At the LDA level, rhombohedral O6SSrTe in R3 (remark: doubtful: the cell and its end members may not have kept one structure) shows an E_mix (ref. SrS2O6 and SrTe2O6, both R3) of 270.5 meV atom⁻¹.